Simulation summary

[HSE06 on r2SCAN geometries] amorphous In-Ga-Zn-O (In:Ga:Zn = 3:2:1), O atom (bonded to 4 In at 2.09 to 2.40 Å), defect-free, quenched sample 7 (remark: such values missed their lab check; a learned potential made the glass): ¹⁷O C_Q = -2.29 MHz